According to HSE06, tetragonal CuInSe2(103)/tetragonal AgGaS2(103) (remark: not checked against measurements) has a barrier height for holes going from CuInSe2 to AgGaS2 of 0.78 eV and a barrier height for electrons going from AgGaS2 to CuInSe2 of -0.76 eV. At the r2SCAN+rVV10 with HSE06 band edges level, P4/nmm SrTiN2(001) on F-43m CdSe(100) shows a barrier height for holes going from SrTiN2 to CdSe of 0.72 eV and a barrier height for electrons going from CdSe to SrTiN2 of 1.24 eV. At the HSE06 level, tetragonal AgGaS2(101)/tetragonal MgSiAs2(101), coincidence cell 2 (remark: this method missed its lab check) shows a barrier height for holes going from AgGaS2 to MgSiAs2 of -0.30 eV and a barrier height for electrons going from MgSiAs2 to AgGaS2 of 0.23 eV. According to r2SCAN+rVV10 with HSE06 band edges, P31c Si3N4(10-10) on P-3m1 CaZn2As2(10-11) has a barrier height for holes going from Si3N4 to CaZn2As2 of -2.79 eV and a barrier height for electrons going from CaZn2As2 to Si3N4 of 2.14 eV. According to r2SCAN+rVV10 with HSE06 band edges, bixbyite Lu2O3(100)/pyrochlore La2Sn2O7(100) has a barrier height for holes going from Lu2O3 to La2Sn2O7 of -0.10 eV and a barrier height for electrons going from La2Sn2O7 to Lu2O3 of 1.18 eV. At the r2SCAN+rVV10 with dielectric-dependent hybrid r2SCAN band edges level, tetragonal ZnSnAs2(100)/tetragonal AlInP2(001) [zincblende (100)], coincidence cell 4 (remark: not checked against measurements) shows a barrier height for holes going from ZnSnAs2 to AlInP2 of 0.88 eV and a barrier height for electrons going from AlInP2 to ZnSnAs2 of -0.86 eV. At the r2SCAN+rVV10 with HSE06 band edges level, cubic Rb2Se(111)/trigonal CaZn2As2(0001) shows a barrier height for holes going from Rb2Se to CaZn2As2 of -0.43 eV and a barrier height for electrons going from CaZn2As2 to Rb2Se of 0.99 eV. According to r2SCAN+rVV10 with HSE06 band edges, orthorhombic perovskite YScO3(001)/cubic perovskite KTaO3(110) has a barrier height for holes going from YScO3 to KTaO3 of 0.47 eV and a barrier height for electrons going from KTaO3 to YScO3 of 3.34 eV.